Calculated properties

a-InGaZnO4 (low density, 4.75 g/cc), Zn atom (bonded to 4 O at 1.85 to 2.03 Å), non-defective cell, melt-quench realization 7 / HSE06 on r2SCAN geometries (remark: such values missed their lab check; a learned potential made the glass) / quadrupole coupling C_Q of ⁶⁷Zn: -30.3 MHz